{"formula": "Ca₃SeO₆", "sg": "R-3", "xc": "SCAN+rVV10", "volume [Å^3/atom]": 12.1}
{"formula": "ordered Sc₀.₇₅Al₀.₁₂₅Ga₀.₁₂₅N", "sg": "C2", "xc": "DFT (PBEsol)", "me* [m₀]": 0.33}
{"formula": "Hg3Zn5S6Se2", "sg": "P3m1", "xc": "PET-MAD-S 1.6 (machine-learned potential)", "modulus of rigidity (Hill average) [GPa]": 22.51, "E_Hill [GPa]": 60.34, "elastic stiffness constant C11 [GPa]": 90.64, "elastic stiffness constant C12 [GPa]": 47.39, "elastic stiffness constant C13 [GPa]": 42.29, "elastic stiffness constant C33 [GPa]": 124.3}
{"formula": "CoRh₂Se₄", "sg": "C2/m", "case": "strained +3.6% in shear between [001] and [010]", "xc": "DFT (PBEsol)", "net spin moment [μ_B/atom]": 0.10}
{"formula": "PdCu₅Sn₂", "sg": "Pmm2", "xc": "SevenNet-l3i5 (machine-learned potential)", "volume [Å^3/atom]": 14.8}
{"formula": "Pb₂FeH₆", "sg": "Fm-3m", "xc": "SCAN", "calculated band gap [eV]": 1.49}
{"formula": "Rb₅CuAs₂", "sg": "R-3m", "xc": "HSE06 hybrid DFT", "mass per unit volume [g/cm^3]": 3.762, "nearest-neighbor distance averaged over all atoms [Å]": 3.118, "unit-cell parameter a [Å]": 5.977, "c-axis lattice parameter [Å]": 27.42, "avg. 1NN shell distance (Rb site) [Å]": 3.889}
{"formula": "Zr₅NbC₅", "sg": "C2/m", "case": "+1.5% strain along [001], no Poisson relaxation", "xc": "HSEsol", "near-Fermi-level density of states (DOS, window half-width ≈ 0.4 eV) [states/eV per atom]": 0.256, "E(ε) − E(0) [meV atom⁻¹]": 4.018, "uniaxial stress (tension positive) [GPa]": 6.350}
{"formula": "C₈H₁₀N₂O₆", "sg": "P1", "case": "+2.4% uniaxial deformation along [100]", "xc": "r2SCAN+D3(BJ)", "calculated Eg^dir [eV]": 3.232}
{"formula": "Sc₂TaCo", "sg": "Imm2", "xc": "DFT-LDA", "ΔHf [eV atom⁻¹]": -0.09}
{"formula": "HgSnSeTe", "sg": "P4/mmm", "xc": "r2SCAN+rVV10", "near-Fermi-level density of states (DOS, window half-width ≈ 0.2 eV) [states/eV per atom]": 0.339, "Fermi-surface average of vF [10⁵ m/s]": 7.317, "energy relative to the Amm2 phase [meV atom⁻¹]": -93.74}
{"formula": "Fe2Ga", "sg": "P-3m1", "xc": "PET-OMat-S (machine-learned potential)", "volume [Å^3/atom]": 12.5}
{"formula": "CaTiPb2O6", "sg": "P4mm", "case": "+1.5% biaxial strain in the (001) plane", "xc": "HSE06 hybrid DFT", "calculated band gap [eV]": 1.70}
{"formula": "CrNiF6", "sg": "R-3", "case": "-3% biaxial strain in the (0001) plane", "xc": "HSE06 hybrid DFT", "unit-cell parameter a [Å]": 4.920, "c-axis lattice parameter [Å]": 13.43, "mass per unit volume [g/cm^3]": 3.977, "nearest-neighbor distance averaged over all atoms [Å]": 1.839, "shortest bond length from F to its first coordination sphere [Å]": 1.816, "maximum first-shell F–neighbour separation r_max [Å]": 2.001}
{"formula": "Zn₂SbTi₃O₈", "sg": "R-3m", "case": "(10-10) in-plane biaxial strain of +2%", "xc": "r2SCAN+SOC", "near-Fermi-level density of states (DOS, window half-width ≈ 0.4 eV) [states/eV per atom]": 0.363}
{"formula": "BaAl₂ZrO₆", "sg": "P4/mmm", "case": "at 10 GPa", "xc": "DFT (PBEsol)", "volume [Å^3/atom]": 9.9}